With DFT-r2SCAN, we obtain for V₅Mn₄Fe₂ in R3̄m, No. 166 an average volume per atom of 13 A^3/atom.